Simulation summary

| compound | space group | system | method | remark | result |
|---|---|---|---|---|---|
| hexagonal Zr₃Nb₂Ge₃ (zirconium niobium germanide) | P6₃/mcm | neutral zirconium-on-niobium antisite, 32-atom supercell, elemental reference states | HSE06 | doubtful: it includes the strain energy of another functional's geometry | formation energy E_f -0.3 eV |
| trigonal Hf₆N₂O | P3̄1m | - | r2SCAN | - | lattice constant a 5.574 Å; unit cell dimension c 5.112 Å |
| monoclinic Hf₄NbC₂N₃ | Cm | - | r2SCAN | - | lattice constant a 10.18 Å; unit-cell edge length b 4.542 Å; unit cell dimension c 7.185 Å |
| hexagonal RuIr₃ intermetallic | P6₃/mmc | cobalt substituting for iridium, site fraction 1/18 | TM | - | density of states within about 0.4 eV of the Fermi energy 1.093 states/eV per atom; degree of spin polarisation around EF 1.21 %; total magnetization of the cell 2.461 μ_B; largest atomic spin magnetic moment 1.676 μ_B |
| tetragonal BeHgS₂ (beryllium mercury sulfide) | I4̄2d | silver substituting for beryllium, site fraction 1/8 | DD-r2SCANH | - | calculated occupied-unoccupied gap 0.000 eV |
| tetragonal RuCo₂AlC (ruthenium cobalt aluminum carbide) | P4/mmm | - | LDA | doubtful: it includes the strain energy of another functional's geometry | enthalpy of formation -0.3 eV per atom |
| orthorhombic Pb₄F₇I | Cmcm | neutral lead-site vacancy (4-fold site), 24-atom supercell, elemental reference states | r2SCAN+rVV10 | - | formation energy E_f 5.8 eV |
| tetragonal Cu₄Pd₂Co₈NiPt | I4/mmm | - | v2-sregTM | - | density of states within about 0.4 eV of the Fermi energy 0.938 states/eV per atom; degree of spin polarisation around EF -66.98 %; largest atomic spin magnetic moment 1.875 μ_B |
| monoclinic Y₅SbSe₄ | C2/m | bromine substituting for selenium (site 2 of 2), site fraction 1/20 | PBEsol | - | density of states within about 0.4 eV of the Fermi energy 0.482 states/eV per atom |
| monoclinic YScTaNbO₈ | P2 | - | SCAN | - | hole effective mass (harmonic mean over directions) 1.964 m_0 |
| hexagonal SrPtZn intermetallic | P6̄m2 | mercury substituting for zinc, site fraction 1/8 | PBEsol | - | substitution energy E_sub 0.2 eV |
| orthorhombic strontium hafnate (SrHfO₃) | Cmcm | erbium substituting for strontium (8-fold site), site fraction 1/8 | PBEsol | doubtful: the cell's symmetry or starting geometry may have kept it from a lower structure | substitution energy E_sub 0.6 eV |